crystal & system & method & remark & ¹⁷O quadrupole coupling constant (C_Q) [MHz] \\
\hline
amorphous In-Zn oxide (In:Zn = 5:1) & O atom (bonded to 4 In; 2.92 Å from the defect) at an O vacancy (charge +2; the missing O was bonded to 3 In; nearest metals In at 1.9 Å, In at 2.1 Å, In at 3.0 Å, In at 3.6 Å and In at 3.7 Å) & HSE06 on r2SCAN geometries & such values missed their lab check; a learned potential made the glass; includes a lasting rearrangement of the glass & 2.00 \\